| Compound | Method | Remark | Γ$_{ex}$ per path for adatom exchange with a surface atom at 25 °C [s⁻¹] | Γ$_{ex}$ per path for adatom exchange with a surface atom at 100 °C [s⁻¹] | Γ$_{ex}$ per path for adatom exchange with a surface atom at 250 °C [s⁻¹] | Γ$_{ex}$ per path for adatom exchange with a surface atom at 400 °C [s⁻¹] |
|---|---|---|---|---|---|---|
| individual W adatom on Cu(100) at +3% (tensile) in-plane biaxial strain | transition-state theory on r²SCAN+rVV10 | not checked against measurements; the adatom is metastable, as it's lower once it enters or rearranges the surface; functionals disagree on its spin; the prefactor is assumed, and may be tenfold off | 5.6e+06 | 7.5e+07 | 1.4e+09 | 7.4e+09 |